Simulation summary

We ran HSE06 hybrid DFT on monoclinic ordered MgSb1.5As0.5 (C2, No. 5) and found that its average distance d_avg from As to the 4 nearest atoms is 2.661 Å and its average distance d_avg from Sb to the 4 nearest atoms is 2.827 Å.
We ran r2SCAN meta-GGA on monoclinic Al3GaN2AsP (Cm, No. 8) and found that its average distance d_avg from As to the 4 nearest atoms is 2.343 Å and its average distance d_avg from P to the 4 nearest atoms is 2.305 Å.
We ran r2SCAN meta-GGA on monoclinic Mg2Ge2PBiAs2 (C2, No. 5) and found that its average distance d_avg from As to the 4 nearest atoms is 2.550 Å and its average distance d_avg from Bi to the 4 nearest atoms is 2.783 Å.
We ran GGA-PBEsol on monoclinic CdIn2GeSbAs3 (Cm, No. 8) and found that its average distance d_avg from As to the 4 nearest atoms is 2.599 Å and its average distance d_avg from Sb to the 4 nearest atoms is 2.745 Å.